According to r2SCAN, FeGaN2 (P3m1) has a magnetic moment per atom of 0.00 μB per atom.
At the r²SCAN+rVV10 level, Bi2CuInO6 (P2/c) shows a magnetic moment per atom of 0.00 μB per atom.
At the r²SCAN+rVV10 level, As2Cr2Sc (Pnma) shows a magnetic moment per atom of 0.00 μB per atom.
According to r²SCAN+rVV10, YBe[BO3(OH)](OH) (P21) has a magnetic moment per atom of 0.00 μB per atom.